First-principles data

ScSiO [R-3m] was studied in mBJ, where its hole effective mass (harmonic mean over directions) equals 1.298 m_e and its median optical transition energy E_med equals 3.938 eV.